DFT results

Crystal & Symmetry & Method & Calculated bandgap [eV] \\
\hline
Rb2BaSiO4 & P213 & hybrid DFT (HSE06) & 5.5 \\
Ag₄F₅MoNb₅O₁₅ & No. 1 & hybrid DFT (HSE06) & 2.7 \\